Calculated properties

Q: What does hybrid DFT (HSE06) give for interstitial O near the interface of SiO2 on the polar faces of 4H-SiC (0.6 Å into the amorphous SiO2 from interface 2, the C face, (000-1), of 4H-SiC against SiO2, bonded to 1 C + 2 Si at charge +2, bonded to 2 Si at charge -2) (remark: one site in one model)?
A: The net spin magnetic moment in charge state -1 is 1 μB, the minimum bond length at the O atom (O–Si bond), charge state -1 is 1.601 Å, the intrinsic atomic orbital (IAO) partial charge of O in charge state -1 is -0.93 e and the maximum Hirshfeld spin moment on a single atom (C), charge state -1 is 0.58 μB.